First-principles data

TaBaS3(10-10) (space group P6_3/mmc) by DFT (r2SCAN) → work function Φ 2.92 eV
HfAgRbTe3 (space group P2_1/m) by Boltzmann equation in the hybrid HSE06 → ratio of coherences' conductivity κC to total lattice thermal conductivity at room temperature (Boltzmann equation, HSE06) 11.71 %, ratio of largest to smallest principal lattice thermal conductivity at room temperature from the phonon Boltzmann equation at the HSE06 level 4.09, lattice contribution to the thermal conductivity at room temperature, minimized over direction (Boltzmann equation, HSE06 hybrid functional) 0.32 W m⁻¹ K⁻¹, HSE06-BTE average phonon linewidth normalized by frequency at room temperature 4.22 %, Tr(κph)/3 at room temperature at the HSE06 level 0.90 W m⁻¹ K⁻¹
SrLaBi (space group I4/mmm) by r2SCAN+rVV10 → elastic shear modulus 24 GPa, Young's modulus (Y) 60 GPa
ordered HoGe0.25Si0.75(111) (space group Pmm2) by DFT (r2SCAN) → γ_surf 1.18 J m⁻²
Pd3K2Se4 (space group Fddd) by Boltzmann equation in r2SCAN+rVV10 → relative coherence contribution to the lattice thermal conductivity at room temperature (BTE, r2SCAN) 11.44 %, ratio of κL in the most conductive direction to that in the least conductive at room temperature (Boltzmann transport, r²SCAN) 3.40, minimum principal component of κph(300 K) from the BTE at the r²SCAN level 0.44 W m⁻¹ K⁻¹, ⟨Γ/ω⟩ (phonon BTE, r2SCAN, 300 K) 2.51 %, Tr(κL)/3 at room temperature from DFT (r2SCAN) and the Boltzmann transport equation 1.14 W m⁻¹ K⁻¹
InZn2CuSe4 (space group I-42m) by hybrid DFT (HSE06) → calculated minimum vertical gap between the valence and conduction bands 1.44 eV, calculated E_gap with SO coupling 1.34 eV
Ni3Sr4O9 (space group P321) by r2SCAN+U → calculated density 5.55 g/cm^3, formation energy with respect to competing phases -5 meV/atom
thorium oxytelluride (space group P4/nmm), temperature: 600, bands: hse06, carriers: holes, doping: 19 by strained cells' levels (r2SCAN, without spin-orbit coupling) → deformation potential constant for holes 4.2 eV